Simulation summary

With PET-OMat-S (machine-learned potential), we obtain for orthorhombic sodium lead antimonide (Na2PbSb2) (space group Ibam, #72) a formation energy from the elements of -0.14 eV atom⁻¹.

With LDA, we obtain for orthorhombic W2Ru3Ir3 intermetallic (space group Amm2, #38) (remark: doubtful: it includes the strain energy of another functional's geometry) a formation energy from the elements of -0.28 eV atom⁻¹.

Calculations on monoclinic LaY3PSbBi2 (space group Pm, #6) with PBEsol yield a formation energy from the elements of -1.17 eV atom⁻¹.

With r²SCAN, we obtain for rhombohedral TlSe3Cl (space group R3m, #160) a formation energy from the elements of -0.14 eV atom⁻¹.

Calculations on PbSi3 (space group C2/m) with SG4 (remark: doubtful: it includes the strain energy of another functional's geometry) yield a formation energy from the elements of 0.32 eV atom⁻¹.

Calculations on rhombohedral Ba2PdLi intermetallic (space group R3m, #160) with vdW-DF-C09 yield a formation energy from the elements of -0.28 eV atom⁻¹.

With AM05, we obtain for tetragonal AgIn2 intermetallic (space group P4/mmm, #123) a formation energy from the elements of -0.02 eV atom⁻¹.

Calculations on hexagonal hafnium platinum germanide (HfPtGe) (space group P-62m, #189) with r²SCAN yield a formation energy from the elements of -0.91 eV atom⁻¹.

Calculations on tetragonal Sc3Pd2Mg intermetallic (space group P4/mmm, #123) with PET-OMat-S (machine-learned potential) yield a formation energy from the elements of -0.61 eV atom⁻¹.

Calculations on AuNbF6 (space group Fm-3m) with SevenNet-l3i5+D3(BJ) (machine-learned potential) yield a formation energy from the elements of -2.27 eV atom⁻¹.

With r²SCAN, we obtain for orthorhombic LuCu4Ga intermetallic (space group Cmmm, #65) a formation energy from the elements of -0.30 eV atom⁻¹.

Calculations on Ta2Se5 (space group C2/c) with HSE06 yield a formation energy from the elements of -0.61 eV atom⁻¹.

Calculations on GaAl3SeTe5 (space group Pm) with rVV10 yield a formation energy from the elements of -0.39 eV atom⁻¹.

With PBEsol, we obtain for tetragonal lead hafnium oxide (Pb2HfO4) (space group P4_2/mbc, #135) a formation energy from the elements of -2.14 eV atom⁻¹.

Calculations on monoclinic IrAg2Cu3 intermetallic (space group P2/m, #10) with SCAN+rVV10 yield a formation energy from the elements of 0.20 eV atom⁻¹.

Calculations on orthorhombic rubidium sodium lithium iodide (Rb3NaLiI5) (space group Imm2, #44) with r²SCAN yield a formation energy from the elements of -1.70 eV atom⁻¹.

Calculations on hexagonal HfCuGa intermetallic (space group P-6m2, #187) with PBEsol yield a formation energy from the elements of -0.44 eV atom⁻¹.

Calculations on monoclinic platinum tin germanide (Pt8SnGe) (space group C2/m, #12) with r²SCAN yield a formation energy from the elements of -0.21 eV atom⁻¹.

With r²SCAN, we obtain for tetragonal scandium telluride (Sc2Te) (space group P4/nmm, #129) (remark: doubtful: it relaxed to a cell whose proportions differ from the given one's by over 8%) a formation energy from the elements of -0.85 eV atom⁻¹.

With HSE06, we obtain for tetragonal ZnAl2SnBi4 intermetallic (space group I-42m, #121) a formation energy from the elements of 0.00 eV atom⁻¹.

With r2SCAN+rVV10, we obtain for VB3 (space group C2/m) a formation energy from the elements of -0.56 eV atom⁻¹.

With vdW-DF2, we obtain for Ga5PAsSb3 (space group R3m) (remark: doubtful: it includes the strain energy of another functional's geometry) a formation energy from the elements of -0.11 eV atom⁻¹.

With LDA, we obtain for rhombohedral cadmium mercury zinc sulfide (Cd2HgZnS4) (space group R3m, #160) a formation energy from the elements of -0.64 eV atom⁻¹.

Calculations on rhombohedral Ga4As3Sb (space group R3m, #160) with HSE06 yield a formation energy from the elements of -0.38 eV atom⁻¹.